Simulation summary

3C-aluminium nitride, (110)-oriented surface, 12.4 Å film; r²SCAN; E_vac − E_VBM 5.8 eV; vs experimental value: AlN (P63mc): ionisation energy 9.5 eV (air-exposed epitaxial film, unchanged after sputter and anneal, synchrotron ARUPS)
orthorhombic ZrTi₃O₈ (Cmmm), neutral Ti monovacancy (VTi) (site 2 of 2), 24-atom cell; r²SCAN; mean outward NN displacement Δr around the defect 0.150 Å; largest displacement magnitude among host-lattice atoms 0.249 Å
tetragonal NaCuO (I4/mmm), Ni atom occupying a Cu lattice site (NiCu), 1 in 12; GGA-PBEsol; lattice parameter a 8.732 Å; c-axis lattice parameter 4.701 Å; mean dopant–neighbour distance over the 2 closest atoms 1.779 Å; change in average atomic volume -0.199 %
Mg4ZnO5 (Immm), (010) surface, 8.4 Å film; HSE06@PBE; EA 1.8 eV